DFT results

Formula  Space group  System  Method  Remark  Calculated band gap [eV]  observed
Pd3Zn  Pm-3m  -  HSE12  -  0.00  -
In$_{3}$Ga$_{3}$As$_{4}$P$_{2}$  P3m1, trigonal  -  PBE0  -  1.31  -
Li$_{2}$YSbSe$_{4}$  P2/m, monoclinic  -  DFT-r2SCAN  -  1.37  -
Na4H2O2BrCl  Pm  -3% uniaxial strain along [010], other dimensions held  r²SCAN+rVV10  -  4.11  -
W3Fe  Fm-3m  -  revTPSS  not the ground state  0.00  -
Sn2Si2CGe3  Amm2  -4.5% uniaxial strain along [001]  DFT-HSE06  -  0.00  -
AlB$_{2}$N$_{2}$P  I$\bar{4}$m2, tetragonal  +1.5% strain applied along the [110] axis  HLE16  -  1.82  -
LiBeP  P4/nmm, tetragonal  +0.75% strain applied along the [001] axis  GW (G0W0 from PBE)  -  2.00  -
YAgOTe  R$\bar{3}$m, rhombohedral  -  GW (G0W0 from HSE06)  -  1.10  -
r-BS  -  -  TASK  -  2.60  optical gap = 3.1 eV (rhombohedral (r-BS), powder, absorption onset at 400 nm, p-type, UV-vis absorption)
HgSiN2  I-42d  on the lattice of CdSiN2  mTASK  -  1.37  -
Mo$_{2}$TiTe$_{6}$  R$\bar{3}$, rhombohedral  lattice parameters set to Hf$_{2}$TiTe$_{6}$ values  mBEEF  -  0.00  -
ZrHf$_{2}$Ru  P4mm, tetragonal  -  DFT (LDA)  -  0.00  -
Ti2ZrS5Se  P3m1  -  HSE12s+SOC  -  0.28  -
PbF$_{2}$  P4$_{2}$/mnm, tetragonal  -  DFT-r2SCAN  -  4.05  PbF2 (cubic, Fm-3m): band gap = 5.0 eV
RuGa$_{2}$Al$_{6}$  P$\bar{6}$2m, hexagonal  -  r²SCAN+rVV10  -  0.00  -
CdZn4Se2Te3  R3m  -2% uniaxial strain along [1-100]  DFT-HSE06  -  1.01  -
chalcopyrite CuGaSe2  I-42d  +2.25% biaxial strain in the (110) plane  r²SCAN+D3(BJ)  -  0.51  unstrained CuGaSe2 (chalcopyrite, I-42d): band gap = 1.63 eV (298 K, one of two listed values)
MgAuAgIn  F-43m  on the lattice of MgIrAgIn  DFT-HSE06  -  0.00  -
CsKSe  C2/m, monoclinic  lattice parameters set to CsTlSe values  TPSSh  -  2.27  -
WRuCoPt  Pmmm, orthorhombic  -  DFT-HSE06  -  0.00  -
Ga$_{2}$AlN$_{2}$P  Imm2, orthorhombic  +1.5% isotropic strain within the (100) plane  DFT-HSE06  -  0.80  -
ScGaAlN$_{3}$  Imm2, orthorhombic  +0.75% strain applied along the [010] axis  DFT-HSE06  -  2.97  -
FePt  Pmma, orthorhombic  -  DFT-r2SCAN  -  0.00  FePt (P4/mmm): band gap = 0 eV (metallic, no gap)
Mg$_{4}$Ga$_{2}$AsPN$_{8}$  Pm, monoclinic  -  DD-RSH-CAM  -  4.60  -
Ti$_{5}$Al  Cmmm, orthorhombic  -  WC  -  0.00  -
Zn$_{2}$SnO$_{4}$  Cmmm, orthorhombic  -  PBE0  -  3.18  -
ZrNb$_{2}$WP$_{4}$  Pmm2, orthorhombic  -  DFT-HSE06  -  0.00  -
TlCdRhCl$_{6}$  P312, trigonal  -1% isotropic strain within the (10$\bar{1}$0) plane  DFT-HSE06  -  3.24  -
Ru$_{3}$ZnGe$_{2}$  P4/mmm, tetragonal  -  r²SCAN+SOC  -  0.00  -
ordered In$_{0.25}$Ga$_{0.75}$As  Pm, monoclinic  -  DFT-HSE06  -  0.76  In0.25Ga0.75As (alloy, F-43m): band gap = 1.18 eV (film, strained on GaAs, optical measurement)
ordered BeAs$_{0.5}$P$_{3.5}$  P1, triclinic  -  GW (G0W0 from PBE)  doubtful: the step to a band edge, which was taken from another method's bands, may not hold here  0.38  -